First-principles data

Formula; Space group; System; Theory; Remark; Maximum zone-center phonon frequency (no LO-TO splitting) [cm⁻¹]
Au2InBi; Pmmm; -; PET-OMat-S (machine-learned potential); without LO-TO splitting; 111
MnFeIn; Pnma; -; SevenNet-l3i5 (machine-learned potential); "doubtful: it relaxed to a cell whose proportions differ from the given one's by over 8%; without LO-TO splitting"; 225
VFe5Al4; P4/mmm; -; DFT (LDA); without LO-TO splitting; 398
YTaPb; P4/nmm; -; DFT-PBEsol; without LO-TO splitting; 177
Sr2Pt3AuSn4; P-4m2; -; PET-OMat-S (machine-learned potential); without LO-TO splitting; 174
As2Se3; -; 2D sheet, +2.4% biaxial strain in its plane; DFT (LDA); without LO-TO splitting; 255
V8Re; I4/mmm; -; DFT-r2SCAN; without LO-TO splitting; 300
Hf2TaV3C4; P-3m1; -; MACE-MPA-0 (machine-learned potential); without LO-TO splitting; 594
CuIn2PSe2; I-4m2; -; SevenNet-0 (machine-learned potential); without LO-TO splitting; 285
ScPt5As; P4/mmm; -; DFT-HSE06; without LO-TO splitting; 272
In2GaPAs2; Imm2; -; DFT-PBEsol; without LO-TO splitting; 319
LaRuC2; Cmcm; -; MACE-MPA-0 (machine-learned potential); without LO-TO splitting; 1177
K2CuAuCl6; I4/mmm; -; SevenNet-0 (machine-learned potential); without LO-TO splitting; 332
Ta2Nb4As3Sb3; Cm; -; PET-OMAD-S (machine-learned potential); without LO-TO splitting; 269
MnFeCo2Ni4; Pmm2; -; PET-OMat-S (machine-learned potential); without LO-TO splitting; 282
C5H7N11O6; P-1; at 2 GPa; rVV10; without LO-TO splitting; 3404
MnBGe; P21/m; -; PET-OMat-S (machine-learned potential); without LO-TO splitting; 697
ZrP12; Fm-3m; -; SevenNet-0 (machine-learned potential); without LO-TO splitting; 419
CdHgSTe; P3m1; +0.5% biaxial strain in the (11-20) plane; PET-MAD-S 1.6 (machine-learned potential); without LO-TO splitting; 234
C4H14I2CoN2O6; P21/c; -; DFT-PBEsol; without LO-TO splitting; 3427
VRuCoGa; P4mm; -; PET-OMat-S (machine-learned potential); without LO-TO splitting; 294
Na2CaSiSe4; I-42m; -; DFT-PBEsol; without LO-TO splitting; 407
Ba3GaO4F; I4/mcm; -; SevenNet-l3i5 (machine-learned potential); without LO-TO splitting; 602
FeCoPt; P63/mmc; -; MACE-MPA-0 (machine-learned potential); without LO-TO splitting; 236
Sn4Si2TeSe; P-6m2; -; DFT-PBEsol; without LO-TO splitting; 237
Ti3Mo5; Im-3m; -; SevenNet-l3i5 (machine-learned potential); without LO-TO splitting; 248
ZnAuSb; P63mc; -; DFT-PBEsol; without LO-TO splitting; 148
K2InBiI6; R3; -; PET-MAD-S 1.6 (machine-learned potential); without LO-TO splitting; 110
Y2TiAg6; P6/mmm; -; MACE-MPA-0 (machine-learned potential); without LO-TO splitting; 180
Cd6Zn; R-3; -; DFT-PBEsol; without LO-TO splitting; 145
VAl4; I4/m; -; DFT-PBEsol; without LO-TO splitting; 361
RhNi7; Fm-3m; -; PET-OMat-S (machine-learned potential); without LO-TO splitting; 299